Formula, System, Theory, Remark, Result
surface reaction Ru(CH₂CHCHCH₂)(CO)_ads → Ru(CO)_ads + CH₂CHCHCH₂_ads over Ru(0001), -, rev-vdW-DF2, this method missed its lab check, E_a from the adsorbed reactant 0.59 eV
MoOCl₂(ads) → MoCl₂(ads) + O(ads) on the Mo(110) surface, -, r2SCAN+rVV10//rev-vdW-DF2, the same calculation in rev-vdW-DF2 missed its lab check; the saddle has no imaginary mode on a rigid slab, E_a from the adsorbed reactant 0.15 eV
CH₃F(ads) → CH₃(ads) + F(ads) on the Ir(111) surface, -, r2SCAN+rVV10//rev-vdW-DF2, "the same calculation in rev-vdW-DF2 missed its lab check; only an estimate, as no saddle converged", E_a from the adsorbed reactant 0.88 eV; E_TS − E(gas-phase reactant) 0.54 eV
reaction Ti(C6H6)2* → Ti(cyclo[CCHCHCHCHCH])(C6H6)* + H* on Si-terminated TiSi(210) (axes b < c < a), -, optB88-vdW//rev-vdW-DF2, the same calculation in rev-vdW-DF2 missed its lab check, E_a from the adsorbed reactant 0.39 eV; E_TS − E(gas-phase reactant) -0.72 eV
reaction AlH(N(CH3)3)* → Al(N(CH3)3)* + H* on Al-terminated Al3Ti(110), -, RPBE//rev-vdW-DF2, the saddle has no imaginary mode on a rigid slab, E_a from the adsorbed reactant 0.50 eV
HCO* dissociation to CH* + O* on Ni-terminated δ-Ni₂Si(100) (cell axes ordered b < a < c), -, rev-vdW-DF2, this method missed its lab check, E_a from the adsorbed reactant 1.04 eV
surface dissociation step C₂H₅* + * → CH₃CH* + H* on Si/Ti-terminated Ti₅Si₃(0001), -, r2SCAN+rVV10//rev-vdW-DF2, "the same calculation in rev-vdW-DF2 missed its lab check; run without spin, with rev-vdW-DF2's change with spin added; the program warned about an electronic state; the barrier may be too low, as DFT didn't follow the whole path", E_a from the adsorbed reactant 1.05 eV
reaction SiH₃SiH₂SiH₂* → SiH₃SiH₂* + SiH₂* on Ru/Si-terminated CsCl-type RuSi(110), -, RPBE//rev-vdW-DF2, "an adsorbate has partly split; the barrier may be too low, as DFT didn't follow the whole path", E_a from the adsorbed reactant 0.84 eV
CO₂* dissociation to CO* + O* on O/Rh(111) with an initial coverage of 9.9 O atoms/nm², supercell area of 1.01 nm², r2SCAN+rVV10//rev-vdW-DF2, "the same calculation in rev-vdW-DF2 missed its lab check on clean surfaces' barriers; the layer rearranges into a higher form than its reference, and a lower one may exist; the search may have missed a lower arrangement of the layer; the slab's lower magnetic state isn't used", "E_a from the adsorbed reactant 2.29 eV; reverse barrier referenced to the products adsorbed separately 1.13 eV; E_TS − E(gas-phase reactant) 1.98 eV; coverage-induced shift of the transition-state energy from its clean-surface value, both relative to the gas phase 1.84 eV"
"reaction HCN(a) → CH(a) + N(a) on PtSi(011), Si termination, b < a < c axis convention", -, RPBE//rev-vdW-DF2, the surface itself rearranges; a much lower path may exist, E_a from the adsorbed reactant 2.25 eV; E_TS − E(gas-phase reactant) 1.49 eV
Al(C₂H₅)Br₂_ad → Al(C₂H₅)Br_ad + Br_ad on Al-terminated γ-TiAl (110), -, rev-vdW-DF2, this method missed its lab check; the top lies below the separated reactants or products, E_a from the adsorbed reactant 0.08 eV; E_TS − E(gas-phase reactant) -1.79 eV
the reaction Ir(CH3C(O)CHC(CH2)O)* → Ir* + CH3C(O)CHC(CH2)O* on Al/Ir-terminated IrAl(110), -, r2SCAN+rVV10//rev-vdW-DF2, the same calculation in rev-vdW-DF2 missed its lab check; an earlier saddle may be higher; the saddle is mainly another motion than the bond's breaking, E_a from the adsorbed reactant 1.36 eV
the reaction AlH(CH3)2* → AlH(CH3)* + CH3* on Al/Sc-terminated Al3Sc(111), -, RPBE//rev-vdW-DF2, -, E_a from the adsorbed reactant 0.44 eV; E_TS − E(gas-phase reactant) -0.45 eV
the reaction SiCl3F* → SiCl2F* + Cl* on Si-terminated C54-TiSi2(111), -, r2SCAN+rVV10//rev-vdW-DF2, the same calculation in rev-vdW-DF2 missed its lab check, E_a from the adsorbed reactant 0.83 eV; E_TS − E(gas-phase reactant) 0.46 eV
CHNH₂(a) → NH₂(a) + CH(a) at the Al-terminated Al₃Ta(110) surface, -, rev-vdW-DF2, this method missed its lab check, E_a from the adsorbed reactant 0.68 eV
surface reaction Al(Me-amd)I(ads) → Al(Me-amd)(ads) + I(ads) on NiAl(110) with mixed Al/Ni termination, "Me-amd: N,N'-dimethylacetamidinate", RPBE//rev-vdW-DF2, the saddle has no imaginary mode on a rigid slab; the top lies below the separated reactants or products, E_a from the adsorbed reactant -0.10 eV